- direct dissociation of CF* to adsorbed C and adsorbed F over Ru(0001): optB88-vdW//rev-vdW-DF2 (remark: the same calculation in rev-vdW-DF2 missed its lab check) intrinsic activation energy of the surface step, from the adsorbed reactant 0.95 eV
- dissociative (e,2e) reaction of gas-phase HfClBr$_{3}$ leading to neutral HfClBr$_{2}$ and the Br⁺ ion: B2GP-PLYP-D3(BJ)//ωB97X-D3(BJ) (remark: not checked against measurements) thermochemical onset at 0 K 16.29 eV
- gas-phase reaction AlMeCl2(OH2) → AlMeCl2 + H2O: r²SCAN-D4//PBE0-D3(BJ) (remark: this method missed its lab check) BDE at 298 K 100.9 kJ/mol
- OH/H-terminated Si(100)-(2×1), one OH and one H per dimer, with the OH groups all on one side of the row, etch step (*Si)2(*SiH)Si(OH) + H2O(g) + H2O(g) → (*Si)2Si(OH)2 + *SiH2 + H2O(g) (H2O breaking the Si-Si dimer bond, with a second H2O as the proton's relay), A = 1.18 nm² per surface cell: transition-state theory on RPBE//r²SCAN+rVV10 (remark: r2SCAN+rVV10 missed its lab check on barriers; a higher saddle may lie on the way) log10 of the rate coefficient in s⁻¹ for crossing the activation barrier from the adsorbed state, 25 °C -20.9, log10 of the rate coefficient in s⁻¹ for crossing the activation barrier from the adsorbed state, 250 °C -6.8, log10 of the rate coefficient in s⁻¹ for crossing the activation barrier from the adsorbed state, 600 °C 0.6
- Cl atom transfer from adsorbed AlClF to the Al-terminated Al$_{3}$Ta(110) surface, leaving AlF*: harmonic transition-state theory on r²SCAN+rVV10//rev-vdW-DF2 (remark: the same calculation in rev-vdW-DF2 missed its lab check on barriers) decadic logarithm of the forward rate coefficient in s⁻¹ at 200 °C 3.0, decadic logarithm of the forward rate coefficient in s⁻¹ at 300 °C 4.7, decadic logarithm of the forward rate coefficient in s⁻¹ at 400 °C 5.8, log10 of the reverse rate constant in s⁻¹ at 300 °C, per site at unit coverages 10.6
- SiMe3(NMe2) adsorbed on bare cubic TaN(100), distorted, intact molecule, surface coverage 0.65 nm^-2: r²SCAN+rVV10 (remark: the thin slab distorts; the surface is metastable, as it has a lower form; at best metastable, as a reacted form is lower in r2SCAN+rVV10) surface distortion energy 0.22 eV, E(adsorbate in adsorbed geometry) − E(relaxed free adsorbate) 0.40 eV, interaction term of the adsorption energy, with adsorbate and surface in their deformed geometries -2.04 eV, nonlocal dispersion contribution to the adsorption energy -0.76 eV
- amorphous SiO$_{2}$ with a surface OH density of 4.1 nm⁻², band of the Si-Cl stretch of Cl bonded to Si (mixed with the skeletal bend at Si bonded to two C, Cl and O; one mode per cell) at the reacting site after the step O-H* + SiMe3Cl → O-SiMe2Cl* + CH4, A$_{cell}$ = 1.5 nm²: DFT (PBEsol) (remark: not checked against measurements; one small patch, and a learned potential made the glass; the product may have lower forms; less sure, as it couples to atoms that were held) IR intensity per cell from the dynamic dipole normal to the surface 1.1 km/mol
- O3 adsorbed on bare RuAl(110), coverage 1.00 per nm², reacted: split into 3 × O (on Al and Ru), 2 O-O bonds opened: rev-vdW-DF2 (remark: the same calculation in r2SCAN+rVV10 missed its lab check) energy of reactive adsorption from the gas phase, negative for exothermic adsorption -10.86 eV
- gas-phase reaction HfI4 + SiF(OSiH3)3 → HfFI3 + SiI(OSiH3)3, second reactant: a molecular model of a fluoride; surface modeled: silica: transition-state theory with Eckart tunneling on r²SCAN-D4//ωB97X-D3(BJ) (remark: not checked against measurements; another of the model's groups binds in the highest saddle, which may lie too low) log10 of the bimolecular rate constant in cm³/(molecule·s) at 100 °C (high-pressure limit) -26.1, log10 of the bimolecular rate constant in cm³/(molecule·s) at 200 °C (high-pressure limit) -24.1, log10 of the bimolecular rate constant in cm³/(molecule·s) at 300 °C (high-pressure limit) -22.7, log10 of the bimolecular rate constant in cm³/(molecule·s) at 400 °C (high-pressure limit) -21.7
- adlayer of CoCp on Al/Co-terminated CoAl(110), lateral cell area: 1.6 nm²: rev-vdW-DF2 work function at an adsorbate density of 0.6 nm⁻² 4.56 eV, average Bader charge per adsorbate at a coverage of 0.6 nm⁻² -0.30 e, work function at an adsorbate density of 2.5 nm⁻² 4.26 eV, average Bader charge per adsorbate at a coverage of 2.5 nm⁻² -0.44 e, work function at an adsorbate density of 3.1 nm⁻² 4.29 eV, average Bader charge per adsorbate at a coverage of 3.1 nm⁻² -0.46 e
- the aqueous cleavage of the Si-O bond of Si(OSiH3)(OH)F-OSiH3 (a cluster model of SiO2) by water, 3 further explicit waters, in pure water, associative path: LC-ωPBE-D3(BJ)/SMD//B3LYP-D4 (remark: this method missed its lab check) largest free energy barrier at 25 °C measured from the reactants or any preceding minimum 56.0 kJ/mol, log10 of the Eyring rate constant per bond (s⁻¹) in pure water at 25 °C 3.0
- HfF$_{4}$ (100), reaction Hf(acac)* + F* + Hacac(g) → Hf(acac)2* + HF(g) at a top Hf atom (originally bonded to 6 F), A = 1.52 nm² per surface cell: HSE06-D3(BJ)//r²SCAN+rVV10 (remark: not checked against measurements; a state may be metastable) reaction energy for uptake of the ligand -0.13 eV
- 4H-SiC (P6$_{3}$mc), Au in an interstitial position, total magnetization (μB): 1 for q = 0, 0 for q = -1, metastable minimum for q = 0: r2SCAN meta-GGA (remark: one charge is never the lowest (negative U); such barriers missed their lab check, and real ones can be far lower) ΔE$_{b}$ for electron capture, q = 0 (classical, from potential energy curves along the configuration coordinate) 0.10 eV, Marcus-theory energy barrier to electron capture, initial charge 0 0.07 eV, E$_{b}$ (Marcus), hole capture, q = -1 1.09 eV
- polar orthorhombic (Pca21) ZrO$_{2}$ with La on 6.25% of the cation sites and Mo on 3.12% of the cation sites, zero pressure, one Zr$_{29}$La$_{2}$MoO$_{64}$ SQS: HSE06 hybrid DFT (remark: not checked against measurements) calculated electronic band gap (counting any defect levels) 3.57 eV
- adsorbate-free TiN(100), ordered monolayer of the carboxylic acid C5H10O2 (R-COOH → RCOO* + ½ H2, R = butyl), molecular coverage 3.74 nm⁻², 1 per periodic cell: rev-vdW-DF2 N$_{gauche}$ in the tails 0 per cell, average number of bonds between adsorbate and surface, N$_{b}$ 2 per molecule, average adsorbate–substrate bond length d(O–Ti) 2.08 Å
- clean Ge(100)-p(2×2) surface with asymmetric dimers, Mo atom (in C5MoO5; bonded to 5 C, and to 2 Ge of the surface) of reacted Mo(CO)6 (split into C5MoO5 (on Ge) and CO (on Ge)), 0.78 nm⁻² coverage: PBEsol ΔSCF on r²SCAN+rVV10 geometries (remark: its lab check passed, but had no case like this; its calibration, in a metal, may not carry over; other products may be lower; less sure for a transition metal in a compound) Mo 3d5/2 XPS peak position on a binding-energy scale zeroed at the adsorbate-free surface's vacuum level and calibrated with one measured line 232.91 eV
- TiSi$_{2}$ (Fddd), Rh diffusing interstitially, axes labelled in order of increasing length, a to c: RPBE on r²SCAN geometries (remark: not checked against measurements) activation energy for migration in three dimensions 1.03 eV, E$_{sol}$ of Rh at the highest saddle point (μ_Rh = E$_{bulk}$) 2.48 eV
- interstitial H in amorphous In-Ga-Zn oxide (In:Ga:Zn = 1:4:1), 174-atom sample no. 4: HSE06 (relaxed in HSE06) + transition-state theory with r²SCAN prefactors (remark: a learned potential made the glass; the activation energy is too high, to judge by measurements) E$_{a}$(D) of the defect (q = +1, 100–400 °C) 1.57 eV, log10 of the Arrhenius prefactor of the diffusivity in cm²/s for charge +1 between 100 and 400 °C -1.7
- wurtzite-type Al$_{0.75}$Sc$_{0.25}$N containing Si at 12.5% of cation sites and charge-balancing cation vacancies at 4.17% of cation sites, σ = 0, monodomain, single SQS configuration, Al$_{28}$Sc$_{12}$Si$_{6}$N$_{48}$: HSE06 hybrid DFT (remark: not checked against measurements) piezoelectric tensor element e33 2.30 C m⁻², piezoelectric tensor element e31 -0.53 C m⁻², piezoelectric tensor element e15 -0.22 C m⁻², piezoelectric stress constant e$_{31}$,f of a clamped thin film -1.60 C m⁻²
- InP, substitutional Nb on the In site, defect charge +2, carrier-phonon scattering not included: PBEsol (partly with r²SCAN force constants) + T-matrix and Boltzmann transport (remark: the same calculation in r2SCAN missed its lab check on dopants that give free carriers; the defect's scattering is probably a little low; from a small supercell, whose images affect the defect strongly) defect density required to reduce the lattice thermal conductivity by 10% at 300 K 3.4e+18 cm⁻³, defect density required to reduce the lattice thermal conductivity by 50% at 300 K 4.8e+19 cm⁻³
- cyclo[CCCH$_{2}$CHCHCCHCH]* + O* → cyclo[CCCHCHCCHCHCH]* + OH* on Rh(111): optB88-vdW//rev-vdW-DF2 (remark: not checked against measurements) ΔE of reaction with adsorbates at infinite separation -0.03 eV
- InP$_{3}$ (R-3m), structure optimized with r2SCAN: LAK (remark: its Fermi surface is small, so slight doping could change this greatly) G/A (ballistic) across (0001) 0.0503 ×10¹⁵ S/m², G/A (ballistic) across (10-10) 0.0466 ×10¹⁵ S/m², G/A (ballistic) across (11-20) 0.0465 ×10¹⁵ S/m², G/A (ballistic) across (10-11) 0.0473 ×10¹⁵ S/m²
- isolated Cl⁰–Sc⁰ atom pair, lowest-energy state found, with respect to the isolated atoms: scalar-relativistic ωB97M-V (remark: not checked against measurements) interaction energy at a separation of 1 Å 79.32 eV, interaction energy at a separation of 1.1 Å 52.83 eV, interaction energy at a separation of 1.2 Å 35.42 eV, interaction energy at a separation of 1.3 Å 22.56 eV, interaction energy at a separation of 1.4 Å 13.68 eV, interaction energy at a separation of 1.5 Å 7.451 eV
- amorphous-phase InGaZnO$_{4}$, O atom (bonded to 3 In and 1 Zn; 3.35 Å from the defect) at interstitial H (charge -1; as H on metal; nearest metals Zn at 1.6 Å, Zn at 1.7 Å, Zn at 3.0 Å, Ga at 3.1 Å and Zn at 3.2 Å): r2SCAN meta-GGA (remark: not checked against measurements; a learned potential made the glass; usually not the lowest form at this charge; without the cell's charged background, about 0.2 eV higher per unit of positive charge; with the core hole its sign may differ) O 1s binding energy shift without final-state effects, relative to the O average in the defect-free film -0.05 eV, O 1s binding energy shift in the initial-state approximation, relative to the same atom without the defect -0.15 eV